We ran PBE on GaRhHf(10-10) (P-62m) (t_film = 12.5 Å) and found that its ⟨d_NN⟩ is 2.639 Å, its film thickness t from the outermost nuclear positions is 10.73 Å and its smallest interatomic separation is 2.592 Å. We ran r²SCAN on the (110) surface of AgTaS3 (Cmcm) (13.0 Å film) and found that its ⟨d_NN⟩ is 2.447 Å, its film thickness t from the outermost nuclear positions is 12.77 Å and its smallest interatomic separation is 2.287 Å. When CuAuSb2(10-10) (P-3m1) (t_film = 11.3 Å) is calculated with PBE, the ⟨d_NN⟩ is 2.679 Å, the film thickness t from the outermost nuclear positions is 9.854 Å and the smallest interatomic separation is 2.641 Å. We ran PBE on SnHfSr2O6(100) (I4/m) (t_film = 11.5 Å) and found that its ⟨d_NN⟩ is 2.137 Å, its film thickness t from the outermost nuclear positions is 10.81 Å and its smallest interatomic separation is 1.950 Å. We ran PBEsol on AlGaInSb3(11-20) (P3m1) (t_film = 4.4 Å) and found that its ⟨d_NN⟩ is 2.652 Å, its film thickness t from the outermost nuclear positions is 3.085 Å and its smallest interatomic separation is 2.607 Å. We ran PBEsol on the (010) surface of Pt2STe (P21/m) (5.7 Å film) and found that its ⟨d_NN⟩ is 2.373 Å, its film thickness t from the outermost nuclear positions is 4.440 Å and its smallest interatomic separation is 2.251 Å. When a nanosheet of SnGeS2 (Pmc2_1) (number of layers: 4) is calculated with rev-vdW-DF2, the ⟨d_NN⟩ is 2.510 Å, the z_max − z_min of the atomic positions is 19.14 Å and the mean interlayer distance is 5.454 Å. When Al3Hf2(100) (Fdd2) (t_film = 9.5 Å) is calculated with r²SCAN, the ⟨d_NN⟩ is 2.710 Å, the film thickness t from the outermost nuclear positions is 8.467 Å and the smallest interatomic separation is 2.621 Å. When FeCo(001) (Imma) (t_film = 7.9 Å) is calculated with PBEsol, the ⟨d_NN⟩ is 2.388 Å, the film thickness t from the outermost nuclear positions is 6.045 Å and the smallest interatomic separation is 2.348 Å. When the (11-20) surface of wurtzite CdTe (P63mc) (6.9 Å film) is calculated with PBEsol, the ⟨d_NN⟩ is 2.768 Å, the film thickness t from the outermost nuclear positions is 4.955 Å and the smallest interatomic separation is 2.748 Å. When Ta2HfC3(001) (Cmcm) (t_film = 9.0 Å) is calculated with PBEsol, the ⟨d_NN⟩ is 2.159 Å, the film thickness t from the outermost nuclear positions is 6.835 Å and the smallest interatomic separation is 2.053 Å. We ran PBEsol on the (010) surface of SiGe2N4 (P21/m) (4.5 Å film) and found that its ⟨d_NN⟩ is 1.733 Å, its film thickness t from the outermost nuclear positions is 3.743 Å and its smallest interatomic separation is 1.624 Å.